Calculated properties

According to DFT-HSE06, Ag1 Al3 Pr1 (space group #107) ((100) in-plane biaxial strain of +1.5%) has a total magnetic moment per atom of 0.41 μ_B/atom.
At the PBEsol+DMFT level, Ge2 Ta1 V2 (space group #127) shows a max. long-lived d moment (PM state) of 0.281 Bohr magnetons, a highest instantaneous on-site magnetic moment of the d electrons of 1.879 Bohr magnetons and a quasiparticle mass enhancement of 1.256.
According to DFT-PBEsol, As1 Mn1 Ni2 (space group #123) (-2.4% equibiaxial strain in (001), other strain components zero) has a total magnetic moment per atom of 0.00 μ_B/atom.
According to DFT-PBEsol, N3 W1 Y1 (space group #26) has a mean atomic volume of 12.7 Å^3/atom.
At the DFT-r2SCAN level, Fe1 Mn3 Ti4 (space group #139) (ordered I4/mmm structure with 50% unlike-atom pairs) shows an E_f of -0.10 eV atom⁻¹.
At the MACE-MPA-0 (machine-learned potential) level, Ga1 Mg4 Pb1 (space group #227) shows an E_f of -0.08 eV atom⁻¹.
At the DFT (LDA) level, Pt2CuAl (space group Pmmm) shows a mean atomic volume of 13.4 Å^3/atom.
According to PET-OMat-S (machine-learned potential), Al1 B4 Mn3 (space group #47) has a mean atomic volume of 8.4 Å^3/atom.